First-principles data

Calculations on monoclinic C10H7BF2 (space group P2_1/c) with r²SCAN+rVV10 yield a m_e* of 12.00 m0.
With r2SCAN, we obtain for cubic H6 K2 Pd1 (space group Fm-3m) a m_e* of 0.61 m0.
Calculations on orthorhombic La4 O8 Si1 (space group Pnma) with r2SCAN yield a m_e* of 5.30 m0.
With r2SCAN, we obtain for monoclinic Li1 Na3 O6 Pt2 (space group C2/m) a m_e* of 1.50 m0.
Calculations on cubic F6 Ni1 Ti1 (space group Fm-3m) with r²SCAN+U yield a m_e* of 34.00 m0.
Calculations on orthorhombic Ba5 Bi2 Ge1 (space group Pnma) with r²SCAN+rVV10 yield a m_e* of 0.62 m0.
Calculations on rhombohedral Bi1 Na4 Np3 S8 (space group R-3m) with r2SCAN yield a m_e* of 0.84 m0.
Calculations on trigonal Br6 Li1 Nb1 Rb1 (space group P-31c) with r²SCAN+rVV10 yield a m_e* of 13.00 m0.
With r2SCAN, we obtain for orthorhombic Sr2ScGaO5 a m_e* of 0.49 m0.
With r²SCAN+U, we obtain for orthorhombic Mn2 O5 P1 (space group Pnma) a m_e* of 6.10 m0.
With r²SCAN+U, we obtain for Sr3Ti2VO8 (space group P-3m1) a m_e* of 0.66 m0.
Calculations on rhombohedral Br6 Na1 Tl2 V1 (space group R-3) with r²SCAN+U+rVV10 yield a m_e* of 3.90 m0.
Calculations on rhombohedral Ag1 Cl6 Na1 Sr2 (space group R3) with r²SCAN+rVV10 yield a m_e* of 0.46 m0.
Calculations on cubic Ge1 In7 Ir1 O8 (space group F-43m) with r2SCAN yield a m_e* of 0.14 m0.
With r2SCAN, we obtain for tetragonal Ac3 N5 Nb2 S2 (space group I4/mmm) a m_e* of 0.17 m0.
Calculations on rhombohedral Co1 F8 K3 Rb3 (space group R-3m) with r²SCAN+U yield a m_e* of 0.64 m0.
With r²SCAN+rVV10, we obtain for triclinic C20H12Cl2N2 (space group P-1) a m_e* of 19.00 m0.
With r²SCAN+rVV10, we obtain for monoclinic Rb3 Sc2 Te6 Y1 (space group C2/m) a m_e* of 0.66 m0.
Calculations on Li2S·5H2O (space group Cmcm) with r²SCAN+rVV10 yield a m_e* of 0.47 m0.
With r2SCAN, we obtain for triclinic O5 Se1 Ta1 (space group P1) a m_e* of 1.30 m0.
Calculations on Cu2ZnSnS4 (space group P-42c) with r2SCAN yield a m_e* of 0.14 m0.
Calculations on monoclinic Cl6 Hg3 Se2 U1 (space group C2/m) with r²SCAN+rVV10 yield a m_e* of 1.00 m0.
With r²SCAN+U+rVV10, we obtain for CaFe2Cl6 (space group C2/m) a m_e* of 3.80 m0.
Calculations on monoclinic Cs3 Pm1 Pr2 Se6 (space group C2/m) with r²SCAN+rVV10 yield a m_e* of 0.49 m0.